[HSE06 ΔSCF on r²SCAN+rVV10 geometries] GaN(0001) surface with three F atoms per four surface Ga atoms, surface F atom (bonded to 2 Ga; 0.5 Å below the surface's top heavy atom; one of 6 alike) (remark: its lab check passed, but had no case like this; the slab has an unscreened polarization field): fluorine 1s ionisation energy referred to the vacuum level and calibrated against one measured line = 691.26 eV
[HSE] trigonal tellurium, tantalum interstitial (remark: an unsure finite-size correction; a lower state may be missing; spin-orbit coupling matters here, and is left out; less sure for a partly filled d or f shell; a charge may not be stable; this method missed its lab check): charge-state transition level (3+/2+) referenced to the VBM = 0.09 eV, charge-state transition level (3+/2+) under the CBM = 0.64 eV
[HISS] O vacancy with added 2 F near the interface of SiO2 on Si(001) (model 2), distance from interface 1 into the amorphous SiO₂: 0.2 Å (remark: one site in one model; not checked against measurements): ΔE_pass (molecular F₂ reference, EF at Si midgap, negative if exothermic) = -9.31 eV, passivation reaction energy (negative if exothermic) from 2 HF, releasing H2 (Fermi level at mid-gap of Si) = -3.23 eV
[LAK on r²SCAN geometries] a-In-Ga-O (cation ratio In:Ga = 1:2), O atom (bonded to 1 In and 2 Ga; 2.90 Å from the defect) at an O vacancy holding two H (charge 0; as two H on metals; the missing O was bonded to 1 In and 2 Ga; nearest metals Ga at 1.9 Å, In at 2.4 Å, In at 3.1 Å, Ga at 3.3 Å and Ga at 3.4 Å) (remark: such values missed their lab check; a learned potential made the glass; includes a lasting rearrangement of the glass): ¹⁷O QCC (C_Q) = 5.43 MHz
[B2GP-PLYP-D3(BJ)//ωB97X-D3(BJ)] gaseous ZnEt2(NMe3), name: diethyl(trimethylamine)zinc (remark: not checked against measurements): vertical ionization energy = 7.74 eV, IE_ad = 6.90 eV
[GGA-PBEsol] diffusion of the W self-interstitial along the (211) twin boundary in C11b WSi2 (remark: not checked against measurements; the defect's lowest form includes an antisite, and might come apart; a path might leave an antisite behind; may depend on the cell's width): energy barrier to migration along [12̄0] = 2.67 eV, energy barrier to migration along [215̄] = 2.67 eV, minimum migration barrier over directions, relative to the bulk value = 1.10 eV, migration barrier in the easiest direction minus the bulk's, plus the segregation energy = -4.80 eV
[HSE06 on r²SCAN+rVV10 geometries] charge-compensated Bi-doped tetragonal ZrO₂ (P42/nmc) with Bi on 18.8% of cation sites and vacancies on 4.69% of O sites, relaxed lattice parameters and positions (zero stress), one Zr₂₆Bi₆O₆₁ SQS, no configurational averaging (remark: not checked against measurements): theoretical VBM–CBM gap (counting any defect levels) = 4.11 eV
[PBEsol on rescaled r²SCAN geometries] cubic aluminium (Al) (#225), suspended (111)-oriented film, 1.15 nm in thickness,, 5-atomic-layer film with current flowing along [12̄1] at 300 K (remark: not checked against measurements): Sharvin conductance per width GSh/W at a Fermi-level offset of -0.2 eV = 21.0 G₀/nm, Sharvin conductance per width GSh/W at a Fermi-level offset of -0.1 eV = 21.1 G₀/nm, Sharvin conductance per width GSh/W at a Fermi-level offset of +0.1 eV = 21.1 G₀/nm, Sharvin conductance per width GSh/W at a Fermi-level offset of +0.2 eV = 21.5 G₀/nm
[r²SCAN] amorphous Ga-Zn oxide (Ga:Zn = 2:1), O atom (bonded to 2 Ga; 2.81 Å from the defect) at an O vacancy (charge 0; the missing O was bonded to 3 Ga; nearest metals Ga at 1.6 Å, Ga at 1.7 Å, Ga at 2.4 Å, Ga at 2.8 Å and Zn at 3.1 Å) (remark: not checked against measurements; a learned potential made the glass; includes a lasting rearrangement of the glass; with the core hole its sign may differ): initial-state O 1s core-level binding energy shift relative to the O average in the defect-free film = -0.40 eV, ΔEB(O 1s, initial state) with respect to the same site in the defect-free cell = -0.14 eV
[ωB97X-D3(BJ)] gaseous Si(NC4H8), name: (pyrrolidino)silicon: zero-point energy correction = 3.287 eV
[PBEsol ΔSCF on r²SCAN geometries] cubic scandium(III) oxide (#206), defect pair of a scandium vacancy and the hydrogen interstitial, charge -2, on the Sc site with 6 O at 2.08 to 2.16 Å, atom: Sc with 6 O at 1.99 to 2.22 Å, 3.2 Å from the defect (remark: such values missed their lab check, which had only other elements): Sc 2p XPS chemical shift vs. the equivalent site in the defect-free crystal = -0.80 eV, Sc 2p core-level shift with respect to the site-averaged pristine bulk value = -0.74 eV
[PBE0-D3(BJ)] the gas-phase reaction Ge(OEt)2 → GeH(OEt) + MeCHO (remark: not checked against measurements): ΔH(298 K) of reaction = 172.3 kJ/mol, reaction entropy at 298 K and 1 bar = 175 J/(mol K)
[HISS] O_i in amorphous InGaZnO₄ with a low mass density of 4.75 g/cm³, site of a peroxide dumbbell at defect charge 0, one O lying 1.91 Å from Ga and 2.03 Å from Zn, its partner 1.89 Å from Ga and 2.20 Å from Zn (remark: a learned potential made the glass; not checked against measurements, and a related check on crystals missed; one site in one model): charge-state transition level (0/2−) under the CBM = 1.31 eV, charge-state transition level (0/2−) referenced to the VBM = 2.30 eV
[RPBE on rescaled rev-vdW-DF2 geometries] Ga in place of one Al atom 5.3 Å below the Al-terminated Al3Ta(110) surface (remark: the same calculation in rev-vdW-DF2 missed its lab check on pure metals): Ga-on-Al defect formation energy E_f (chemical potentials: gas-phase GaH₃ − 3/2 H₂ for Ga, elemental solid for Al) = -0.92 eV
[transition-state theory on HSE06-D3(BJ)//r²SCAN+rVV10 with a ωB97M-V cluster correction] amorphous Si₃N₄ with NH₂ and NH surface densities of 4.3 and 4.3 nm⁻², etch step (*N)SiF3 + H2O(g) → *NH + SiF3(OH)(g) (H2O breaking the last Si-N back bond; once the site has reacted with 2 HF; the site also has a dative bond to *NH2), pentacoordinate Si, starting bonds 1.61/1.61/1.63 Å to F and 1.73/2.15 Å to N, dissociation of the 1.73 Å bond, 1.16 nm² per cell (remark: r2SCAN+rVV10 missed its lab check on barriers; its edge-sharing tetrahedra may be unusually reactive; one patch of a glass that a learned potential made; one site of one small amorphous model; the surface is metastable, as it has a lower form): log base 10 of the number of barrier crossings per second per open site from the gas at 25 °C and 1 Torr = -13.5, log base 10 of the number of barrier crossings per second per open site from the gas at 250 °C and 1 Torr = -7.2, log base 10 of the number of barrier crossings per second per open site from the gas at 600 °C and 1 Torr = -3.7, log10 k (k in s⁻¹, reaction from the adsorbed state, 25 °C) = -9.4, log10 k (k in s⁻¹, reaction from the adsorbed state, 250 °C) = -0.8, log10 k (k in s⁻¹, reaction from the adsorbed state, 600 °C) = 3.8
[harmonic transition-state theory on rev-vdW-DF2] the reaction AlI3* → AlI2* + I* on Al/Co-terminated CoAl(110) (remark: this method missed its lab check on barriers; it probably has a faster way to split): log10 of the fraction of gas-phase collisions with the surface that lead to reaction at 300 °C = 0.0
[r²SCAN+rVV10] P4mm PbTiO₃(001) ferroelectric capacitor with SrO-terminated SrRuO₃(001) top and bottom electrodes in short circuit, 17-cation-layer film, TiO₂ termination, biaxial epitaxial strain of -2%, SrRuO₃ (cubic perovskite) strained to the film lattice, abrupt monodomain model, polarization pointing from the first layer to the last (remark: not checked against measurements): N(EF) in cation plane 7 = 2.2e-07 per eV per cation, N(EF) in cation plane 8 = 1.5e-06 per eV per cation, N(EF) in cation plane 9 = 7.5e-07 per eV per cation, N(EF) in cation plane 10 = 1.7e-05 per eV per cation, N(EF) in cation plane 11 = 2e-05 per eV per cation, N(EF) in cation plane 12 = 0.00017 per eV per cation
[LDA] SrTiO₃ perovskite, (111) film clamped to the lattice of LaNiO3, space group C2/m, pseudocubic axes a ≤ b ≤ c, single domain at 0 K and fixed strain (remark: the same calculation in r2SCAN+rVV10 missed its lab check; omits the quantum motion that keeps real SrTiO3 non-polar): relative permittivity normal to the film between −1 and +1 MV/cm = 165, P_ind normal to the film (E = 1 MV/cm) = 14.55 μC/cm², energy stored per unit volume at a through-thickness field of 1 MV/cm = 6.51 J/cm³
[PBE0-D3(BJ)//ωB97X-D3(BJ)] Ru⁺ + O₂CH⁻ ion-pair channel in electron collisions with gas-phase Ru(O₂CH) (remark: not checked against measurements; an atom's spin-orbit lowering may be too small): 0 K thermochemical limit for the reaction = 7.53 eV
[r²SCAN+rVV10] polar o-phase (Pca21) ZrO₂ containing uncompensated O vacancies at a site concentration of 6.25%, mechanically free Zr₃₂O₆₀ cell, single-domain switching by way of Pbcm, oxygen traversing the cation layers: average displacement of the anions with respect to the cations = 0.688 angstrom, effective charge per anion over the polarisation reversal path = -2.03 e
[B3LYP-D4/C-PCM] the fourth transition state in the aqueous oxidation of the Ge-H bond of GeF3-H by HO2⁻, 3 further explicit waters, etchant at 1 mol/L, multistep oxidation; at this point: 2 H transfers: Ge–H(leaving group) distance = 1.545 angstrom, imag. freq. (abs. value) = 562 1/cm
[r²SCAN + T-matrix and Boltzmann transport] aluminium nitride (AlN), tantalum incorporated on the aluminum sublattice, neutral defect with 2 unpaired electrons, concentration 1 × 10²⁰ cm⁻³, directionally averaged (remark: this method missed its lab check; leaves out scattering by the defect's spin or reorientation): lattice thermal conductivity at 300 K with defect scattering from the mass difference only = 122 W m-1 K-1, lattice thermal conductivity at 300 K with defect scattering from force-constant changes only = 197 W m-1 K-1
[r²SCAN] In-Ga-Zn oxide (amorphous, 1:4:1 metal atomic ratio), O atom (neighbours Ga at 1.86 Å (which has 5 O), Ga at 2.05 Å (5 O), In at 2.13 Å (5 O); 1.92 Å from the defect) at an O vacancy (charge +2; the missing O was bonded to 3 Ga; nearest metals Ga at 1.8 Å, Ga at 2.1 Å, Ga at 2.3 Å, In at 2.8 Å and Ga at 3.3 Å) (remark: not checked against measurements; a learned potential made the glass; includes a lasting rearrangement of the glass; without the cell's charged background, about 0.2 eV higher per unit of positive charge; with the core hole its sign may differ): initial-state O 1s core-level binding energy shift relative to the O average in the defect-free film = 0.07 eV, ΔEB(O 1s, initial state) with respect to the same site in the defect-free cell = 0.82 eV
[LAK on r²SCAN geometries] In-Ga-Zn oxide (amorphous, 5:1:6 metal atomic ratio), O atom (bonded to 3 In; 3.41 Å from the defect) at interstitial H (charge -1; as H on metal; nearest metals In at 2.1 Å, In at 2.2 Å, In at 2.2 Å, In at 2.9 Å and Zn at 2.9 Å) (remark: such values missed their lab check; a learned potential made the glass; usually not the lowest form at this charge): ¹⁷O QCC (C_Q) = 3.09 MHz
[one-shot HSE06 on r²SCAN+rVV10 orbitals and geometries] a free-standing (100) film of 6 cation layers cut from antipolar orthorhombic (Pbca) HfO2, indexed on a 10.0 × 5.2 × 5.0 Å cell, with 1 × (3 O replaced by 2 N) on each face per 26 Å² cell (remark: not checked against measurements): E_surf (mean of both faces, relative to the crystal and free NH3 and H2O at 0 K) = 4.73 J m⁻², energy above the monoclinic bulk (space group P21/c), with NH₃ and H₂O referenced to the free molecules at 0 K = 1351.8 meV per cation, bulk energy of the parent phase with respect to monoclinic P21/c bulk = 56.9 meV per cation, formation energy from the clean slab per 2 N substituted for 3 O (NH₃ consumed, H₂O released, negative if exothermic) = 4.556 eV, ionisation potential shift relative to the clean slab (measured from the bulk valence band maximum, averaged over the two faces) = -0.30 eV
[r²SCAN] wurtzite Al0.83Sc0.17N with La on 8.33% of the cation sites, stress-free, one quasi-random Al36Sc8La4N48 cell, uniform polarization reversal through the layered hexagonal structure (remark: the same calculation in r2SCAN+rVV10 missed its lab check; real films switch at far lower fields): intrinsic coercive field from max. dE/dP along the path, forward switching = 25.9 MV/cm, homogeneous-switching coercive field from the path's steepest slope, backward = 27.8 MV/cm
[HSE06 on r²SCAN+rVV10 geometries] a 5-layer stack of MoS2 in AbA BaB AbA BaB AbA stacking, sites lettered from the bottom, anions in capitals (remark: not checked against measurements): average electrostatic potential at the atoms of layer 2 relative to those of layer 1 (layers numbered from the bottom) = 6.5 mV, average electrostatic potential at the atoms of layer 3 relative to those of layer 2 (layers numbered from the bottom) = 0.1 mV, average electrostatic potential at the atoms of layer 4 relative to those of layer 3 (layers numbered from the bottom) = -0.1 mV, average electrostatic potential at the atoms of layer 5 relative to those of layer 4 (layers numbered from the bottom) = -6.5 mV
[CCSD(T)//ωB97X-D3(BJ)] electron-impact cracking of ReO₂(NH₂) gas to ReO₂⁺ + NH₂ + 2e⁻ (remark: not checked against measurements; some of this molecule's thresholds have a large triples correction; a ground state's spin is unsure): 0 K thermochemical limit for the reaction = 13.86 eV
[rev-vdW-DF2//r²SCAN+rVV10] Ru(0001), with a full layer of H in fcc hollows, reaction HfCp(NMe2)3 → Hf(NMe2)3* + C5H5* (HfCp(NMe2)3 = (cyclopentadienyl)tris(dimethylamido)hafnium), 1.01 nm² cell (remark: r2SCAN+rVV10 missed its lab check on barriers; a lower, reacted state exists; crowded by its periodic images): energy barrier with respect to the adsorbed state = 1.86 eV
[r²SCAN] In-Ga-Zn oxide (amorphous, 2:1:2 metal atomic ratio), Ga atom (bonded to 4 O; 2.97 Å from the defect) at interstitial H (charge +1; as a hydroxyl; nearest metals Zn at 2.4 Å, Zn at 2.5 Å, In at 2.8 Å, Ga at 3.0 Å and In at 3.1 Å) (remark: not checked against measurements; a learned potential made the glass; without the cell's charged background, about 0.2 eV higher per unit of positive charge; with the core hole its sign may differ): initial-state Ga 1s core-level binding energy shift relative to the Ga average in the defect-free film = 0.10 eV, ΔEB(Ga 1s, initial state) with respect to the same site in the defect-free cell = 0.20 eV
[r²SCAN on r²SCAN+rVV10 geometries] silicon (100) surface in the 2×1 reconstruction with one chlorine atom bonded to each dimer atom, reacted EtCOOH (inserted into a surface Si-Si bond), at a coverage of 0.85/nm² (remark: other products may be lower): adsorbate-induced vacuum level shift relative to the adsorbate-free surface = -0.60 eV
[ωB97X-D3(BJ)] reactant complex (RC) of the silylation RuF₅(g) + Si₂H₆(g) → Ru(SiH₃)F₄(g) + SiH₃F(g), 2S + 1 = 4: d(Ru–F) for the bond broken by the reaction = 1.85 angstrom, Mayer bond order of the Ru–F bond broken in the reaction = 0.83, breaking Si–Si bond length = 2.33 angstrom, MBO of the breaking Si–Si bond = 0.93, d(Ru–Si) for the bond formed by the reaction = 3.03 angstrom, Ru-Si Mayer bond order (bond formed by the reaction) = 0.23